Simulation summary

| Formula | Space group | Case | Functional | Remark | Result |
|---|---|---|---|---|---|
| zinc molybdate (ZnMoO$_{4}$) | No. 13 | gallium dopant on a zinc site | the study of a defect in HSE06 (with r2SCAN's lattice and size correction) | - | donor level below the CBM (HSE06) 0.37 eV; min(E$_{T}$ − E$_{V}$, E$_{C}$ − E$_{T}$) for the deepest defect level in HSE06 0.37 eV |
| Ba$_{4}$Nb$_{3}$O$_{10}$ | No. 139 | - | r²SCAN | - | B$_{0}$ 149 GPa |
| Bi$_{8}$Ir$_{7}$SbO$_{32}$ | No. 1 | - | r2SCANh | the magnetic order is undecided | maximum local moment m$_{max}$ 0.71 μ_B; saturation magnetization 0.04 T |
| Y$_{2}$CuSb$_{4}$ | No. 12 | - | r2SCAN+rVV10 | - | surface energy weighted by Wulff facet area fractions 0.91 J m⁻²; surface area fraction of the dominant form on the equilibrium crystal shape 20 %; particle flatness (Wulff model) 1.066; Wulff shape elongation 1; Wulff crystal sphericity 0.95; energy of formation for a particle 5 nanometres in size -0.614 eV atom⁻¹ |